Experiment gives C (Fd-3m) a band gap of 5.33 eV (diamond, indirect). cubic diamond (carbon) was studied in DFT (PBE), where its calculated electronic band gap equals 4.1 eV.
Within SCAN, the (010) facet of indium monoiodide (InI) (Cmcm) (d_slab = 18.6 Å) is found to have a calculated electronic band gap of 1.8 eV.